{"compound": "Sc2HfSi2", "space_group": "P4/mbm", "method": "DFT (r2SCAN)", "average atomic basin volume of scandium from Bader analysis [Å³]": 11.6, "average atomic basin volume of hafnium from Bader analysis [Å³]": 21.2, "average atomic basin volume of silicon from Bader analysis [Å³]": 25.1}
{"compound": "U2Co3Ge", "space_group": "P63/mmc", "method": "DFT (r2SCAN)", "average atomic basin volume of uranium from Bader analysis [Å³]": 18.2, "average atomic basin volume of cobalt from Bader analysis [Å³]": 12.2, "average atomic basin volume of germanium from Bader analysis [Å³]": 14.2}